DFT results

Task: estimate the r2SCAN on HSE06 geometries result for the Rh_Zr defect in monoclinic zirconium oxide in P2_1/c (charge +2, spin 3/2, about C1 symmetry, nucleus: O with 1 Rh at 1.83 Å and 2 Zr at 2.29 to 2.56 Å, 1.83 Å from the atom with the most spin) (remark: a lower, rearranged state exists).
Answer: quadrupole coupling eQVzz/h of ¹⁷O -3.18 MHz and net spin on the atom (in its Voronoi cell) 0.539 electrons

Task: estimate the DD-PBE0 on HSE06 geometries result for Ag on Ti's site in rutile TiO2 in P42/mnm (charge -2, spin 1/2, about C2h symmetry, nucleus: O with 2 Ti at 1.81 to 1.85 Å and 1 Ag at 2.30 Å, 2.3 Å from the atom with the most spin, mean of 2 alike) (remark: the sign means little, as η is near 1).
Answer: quadrupole coupling eQVzz/h of ¹⁷O 1.06 MHz

Task: estimate the r2SCAN on HSE06 geometries result for O_i-Zr_Y in cubic yttrium(III) oxide (charge 0, spin 1/2, on the Y site with 6 O at a mean 2.28 Å, about C1 symmetry, nucleus: O with 1 Zr at 2.12 Å, 1 O at 2.17 Å and 3 Y at 2.30 to 2.52 Å, part of the defect and with the most spin) (remark: this charge is never the stable one).
Answer: quadrupole coupling eQVzz/h of ¹⁷O -9.83 MHz and net spin on the atom (in its Voronoi cell) 0.568 electrons

Task: estimate the r2SCAN on HSE06 geometries result for the Y_Ge defect in α-quartz germanium oxide (charge 0, spin 1/2, about C1 symmetry, nucleus: O with 1 Ge at 1.81 Å and 1 Y at 2.48 Å, with the most spin) (remark: a lower, rearranged state exists).
Answer: quadrupole coupling eQVzz/h of ¹⁷O -12.9 MHz and net spin on the atom (in its Voronoi cell) 0.856 electrons

Q: What does PBEsol on HSE06 geometries give for Si_Hf-B_Si in tetragonal hafnium(IV) silicate in I4_1/amd (charge 0, spin 1/2, about C1 symmetry, nucleus: O with 1 Si at 1.68 Å and 1 Hf at 2.49 Å, with the most spin) (remark: a lower, rearranged state exists; the sign means little, as η is near 1)?
A: The quadrupole coupling eQVzz/h of ¹⁷O is 9.88 MHz.

Task: estimate the DD-PBE0 on HSE06 geometries result for Mg_Zn-Ag_Zn in zinc monoxide (charge +1, spin 1, about C1 symmetry, nucleus: O with 1 Mg at 1.93 Å, 2 Zn at 1.98 to 2.00 Å and 1 Ag at 2.09 Å, 2.09 Å from the atom with the most spin) (remark: the sign means little, as η is near 1).
Answer: quadrupole coupling eQVzz/h of ¹⁷O 3.12 MHz

Q: What does DD-PBE0 on HSE06 geometries give for Si_Al-Ge_Al in sapphire (aluminium oxide) (charge +1, spin 1/2, about C1 symmetry, nucleus: O with 3 Al at 1.85 to 2.00 Å and 1 Ge at 1.87 Å, 1.87 Å from the atom with the most spin) (remark: this charge is never the stable one; the sign means little, as η is near 1)?
A: The quadrupole coupling eQVzz/h of ¹⁷O is -3.02 MHz.

Q: What does r2SCAN on HSE06 geometries give for Ca on Ga's site next to Cl on O's site in β-Ga2O3 in C2/m (charge +1, spin 1/2, on the O site with 3 Ga at a mean 1.91 Å and the Ga site with 6 O at a mean 2.00 Å, about C1 symmetry, nucleus: O with 3 Ga at 1.83 to 1.95 Å, 2.97 Å from the atom with the most spin)?
A: The quadrupole coupling eQVzz/h of ¹⁷O is 4.13 MHz and the net spin on the atom (in its Voronoi cell) is 0.049 electrons.

Task: estimate the r2SCAN on HSE06 geometries result for the Co_Ti defect in antiferrodistortive strontium titanium oxide (charge -1, spin 2, about C1 symmetry, nucleus: O with 1 Co at 1.85 Å, 1 Ti at 2.05 Å and 3 Sr at 2.64 to 2.78 Å, 1.85 Å from the atom with the most spin) (remark: the ground state is unsure; some of the distortion may be the host's own).
Answer: quadrupole coupling eQVzz/h of ¹⁷O -1.81 MHz and net spin on the atom (in its Voronoi cell) 0.311 electrons

Q: What does r2SCAN on HSE06 geometries give for N_O-F_O in A-type lanthanum(III) oxide (charge -1, spin 1/2, on the O site with 6 La at a mean 2.73 Å and the O site with 4 La at a mean 2.39 Å, about Cs symmetry, nucleus: O with 4 La at 2.32 to 2.46 Å, 2.46 Å from the atom with the most spin, mean of 2 alike) (remark: this charge is never the stable one; the defect's images may have set the spin's place; the sign means little, as η is near 1)?
A: The quadrupole coupling eQVzz/h of ¹⁷O is 0.94 MHz.

Q: What does r2SCAN on HSE06 geometries give for V_O-Zr_Hf in m-hafnium dioxide (charge +1, spin 1/2, on the O site with 3 Hf at a mean 2.08 Å, about C1 symmetry, nucleus: O with 4 Hf at 2.11 to 2.31 Å, 4.39 Å from the atom with the most spin)?
A: The quadrupole coupling eQVzz/h of ¹⁷O is -0.87 MHz and the net spin on the atom (in its Voronoi cell) is 0.065 electrons.

Q: What does HSE06 hybrid DFT give for Ge on Si's site next to Sn on Si's site in α-quartz SiO2 in P3221 (charge -1, spin 1/2, about C1 symmetry, nucleus: O with 1 Ge at 1.71 Å and 1 Sn at 2.08 Å, 2.08 Å from the atom with the most spin) (remark: a lower, rearranged state exists; the sign means little, as η is near 1)?
A: The quadrupole coupling eQVzz/h of ¹⁷O is 5.84 MHz and the field-gradient asymmetry η is 0.96.